HSE12 predicts that LaYCd6 (space group P4/mmm) has a C33 of 80.36 GPa, a C44 of 37.49 GPa, a polycrystalline Poisson's ratio ν (Hill average) of 0.291, a longitudinal sound velocity vl (polycrystalline) of 3.521 km s⁻¹, an aggregate shear-wave velocity VS of 1.911 km s⁻¹ and a θD from elastic constants of 219.7 K.